Computed values

Calculations on Si at the (221)[1-10] Σ9 STGB of bcc W (on W sites, solute coverage 1.11 atoms/nm²) with r²SCAN + Landauer transport (remark: this method missed its lab check on pure metals' clean boundaries; may not be converged) yield an increase in resistance-area product over the clean boundary of 0.14 fΩ m², a resistance-area product of 1.98 fΩ m², an average probability of electron reflection of 62.2 % and a Landauer conductance per unit cross-sectional area of 0.3145 ×10¹⁵ S/m².

Calculations on Ti at the Σ9 symmetric tilt GB in fcc Ir with boundary plane (114) and tilt axis [1-10] (on Ir sites, solute coverage 0.8 atoms/nm²) with PBEsol + Landauer transport (remark: the same calculation in r2SCAN missed its lab check on pure metals' clean boundaries; a lower structure may exist; may not be converged) yield an increase in resistance-area product over the clean boundary of 0.032 fΩ m², a resistance-area product of 0.575 fΩ m², an average probability of electron reflection of 54.2 % and a Landauer conductance per unit cross-sectional area of 0.9430 ×10¹⁵ S/m².